1. a-In-Zn-O (cation ratio In:Zn = 5:1), In atom (bonded to 6 O at 2.08 to 2.26 Å), no defects, quench #7: r²SCAN (remark: such values missed their lab check, which had only other elements; a learned potential made the glass) quadrupole coupling C_Q of ¹¹⁵In -160 MHz, field-gradient asymmetry η 0.39
2. amorphous oxide with a metal composition of In:Ga:Zn = 2:1:3, In atom (bonded to 5 O; 2.94 Å from the defect) at interstitial H (charge -1; as H on metal; nearest metals In at 1.9 Å, In at 2.5 Å, In at 2.5 Å, Zn at 2.5 Å and Ga at 2.7 Å): HSE06 on r²SCAN geometries (remark: such values missed their lab check, which had only other elements; a learned potential made the glass; usually not the lowest form at this charge) quadrupole coupling C_Q of ¹¹⁵In 420 MHz